Compound; Space group; System; Method; Result
ordered Ge0.5Sn0.5Se0.75S0.25; I4/mmm; at 1 GPa; r²SCAN; "lattice parameter along the a axis 5.769 Å; c-axis lattice parameter 11.46 Å; density 5.677 g cm⁻³; average nearest-neighbour interatomic distance 2.837 Å; average Ge-site bond length (6 nearest neighbors) 2.878 Å"
Au3InBi; P2/m; -; GGA-PBEsol; "lattice parameter along the a axis 6.014 Å; b-axis lattice constant 4.759 Å; c-axis lattice parameter 7.800 Å; density 13.62 g cm⁻³; average nearest-neighbour interatomic distance 2.785 Å; conventional unit cell angle β 91.82 deg"